Calculations on a Zn atom (bonded to 4 O; 2.37 Å from the defect) at an O vacancy (charge 0; the missing O was bonded to 1 Ga and 3 Zn; nearest metals Zn at 1.4 Å, Ga at 1.6 Å, Zn at 2.4 Å, Zn at 2.6 Å and Zn at 3.3 Å) in amorphous In-Ga-Zn oxide (In:Ga:Zn = 1:3:6) with LAK on r2SCAN geometries (remark: such values missed their lab check; a learned potential made the glass; includes a lasting rearrangement of the glass) yield a quadrupole coupling C_Q of ⁶⁷Zn of 15.2 MHz.
Calculations on a Zn atom (bonded to 5 O; 3.76 Å from the defect) at an O vacancy with one H 4.0 Å away (charge -1; as H on metal; the missing O was bonded to 2 In and 2 Zn; the metals nearest to the vacant site are In at 1.3 Å, In at 1.7 Å, In at 2.8 Å, Zn at 3.8 Å and Ga at 3.8 Å) in amorphous 3:1:2 indium-gallium-zinc oxide with HSE06 on r2SCAN geometries (remark: such values missed their lab check; a learned potential made the glass; metals trap two of the electrons, and in HSE06 such forms are almost never as stable as charge +1) yield a quadrupole coupling C_Q of ⁶⁷Zn of 9.5 MHz.
With r²SCAN, we obtain for a Zn atom (bonded to 5 O at 1.95 to 2.21 Å) in amorphous In-Zn oxide (In:Zn = 1:5) (defect-free, quenched sample 6) (remark: such values missed their lab check; a learned potential made the glass; the sign means little, as η is near 1) a quadrupole coupling C_Q of ⁶⁷Zn of 9.0 MHz and a field-gradient asymmetry η of 0.97.
Calculations on a Zn atom (bonded to 4 O; 3.25 Å from the defect) at interstitial H (charge -1; as a hydroxyl; nearest metals Ga at 2.4 Å, Ga at 2.5 Å, Ga at 2.6 Å, Ga at 3.0 Å and In at 3.1 Å) in amorphous In-Ga-Zn oxide (In:Ga:Zn = 1:4:1) with LAK on r2SCAN geometries (remark: such values missed their lab check; a learned potential made the glass; metals trap two of the electrons, and in HSE06 such forms are almost never as stable as charge +1) yield a quadrupole coupling C_Q of ⁶⁷Zn of -17.5 MHz.
Calculations on a Zn atom (bonded to 3 O; to 4 O without the defect; 1.54 Å from the defect) at an O vacancy (charge 0; the missing O was bonded to 2 Ga and 2 Zn; nearest metals Ga at 1.5 Å, Zn at 1.5 Å, Ga at 1.9 Å, Zn at 2.9 Å and Ga at 3.5 Å) in amorphous gallium-zinc oxide (1:2 Ga:Zn) with LAK on r2SCAN geometries (remark: such values missed their lab check; a learned potential made the glass) yield a quadrupole coupling C_Q of ⁶⁷Zn of -11.3 MHz.
Calculations on a Zn atom (bonded to 4 O; 3.15 Å from the defect) at an O vacancy holding one H (charge +1; as H on metal; the missing O was bonded to 3 In and 1 Zn; nearest metals In at 2.0 Å, In at 2.1 Å, Zn at 2.5 Å, In at 2.6 Å and Zn at 3.2 Å) in amorphous In-Ga-Zn oxide (In:Ga:Zn = 2:1:3) with LAK on r2SCAN geometries (remark: such values missed their lab check; a learned potential made the glass) yield a quadrupole coupling C_Q of ⁶⁷Zn of -13.1 MHz.
Calculations on a Zn atom (bonded to 4 O; 2.29 Å from the defect) at an O vacancy (charge +2; the missing O was bonded to 1 In and 2 Zn; nearest metals In at 2.2 Å, Zn at 2.3 Å, Zn at 2.5 Å, In at 3.2 Å and In at 3.7 Å) in amorphous indium-zinc oxide (5:1 In:Zn) with HSE06 on r2SCAN geometries (remark: such values missed their lab check; a learned potential made the glass) yield a quadrupole coupling C_Q of ⁶⁷Zn of 39.8 MHz.
With HSE06 on r2SCAN geometries, we obtain for a Zn atom (bonded to 4 O at 1.95 to 2.05 Å) in amorphous In-Zn oxide (In:Zn = 1:3) (defect-free, quenched sample 6) (remark: such values missed their lab check; a learned potential made the glass) a quadrupole coupling C_Q of ⁶⁷Zn of 18.5 MHz.
Calculations on a Zn atom (bonded to 4 O at 1.91 to 2.00 Å) (the higher in coupling of 2 such) in amorphous 2:1:2 indium-gallium-zinc oxide (undefected host, quenched structure no. 5) with r²SCAN (remark: such values missed their lab check; a learned potential made the glass) yield a quadrupole coupling C_Q of ⁶⁷Zn of -18.3 MHz and a field-gradient asymmetry η of 0.89.
Calculations on a Zn atom (bonded to 4 O; 3.78 Å from the defect) at an O vacancy holding one H (charge +1; as H on metal; the missing O was bonded to 2 In, 1 Ga and 1 Zn; nearest metals Zn at 2.0 Å, In at 2.2 Å, In at 2.3 Å, Ga at 2.5 Å and In at 3.3 Å) in amorphous 1:2:1 indium-gallium-zinc oxide with HSE06 on r2SCAN geometries (remark: such values missed their lab check; a learned potential made the glass) yield a quadrupole coupling C_Q of ⁶⁷Zn of 15.6 MHz.
With r²SCAN, we obtain for a Zn atom (bonded to 4 O; 3.74 Å from the defect) at an O vacancy holding two H (charge +2; as one H on metal and a hydroxyl; the missing O was bonded to 2 Ga and 1 Zn; nearest metals Zn at 1.7 Å, Ga at 1.8 Å, Ga at 3.0 Å, Ga at 3.1 Å and Ga at 3.6 Å) in amorphous Ga-Zn oxide (Ga:Zn = 1:1) (remark: such values missed their lab check; a learned potential made the glass; includes a lasting rearrangement of the glass) a quadrupole coupling C_Q of ⁶⁷Zn of 28.5 MHz and a field-gradient asymmetry η of 0.43.
Calculations on a Zn atom (bonded to 4 O; 3.90 Å from the defect) at an O vacancy (charge 0; the missing O was bonded to 1 Ga and 2 Zn; nearest metals Zn at 1.6 Å, Zn at 1.6 Å, Ga at 1.6 Å, Zn at 3.2 Å and Zn at 3.4 Å) in amorphous gallium-zinc oxide (1:5 Ga:Zn) with HSE06 on r2SCAN geometries (remark: such values missed their lab check; a learned potential made the glass) yield a quadrupole coupling C_Q of ⁶⁷Zn of 27.5 MHz.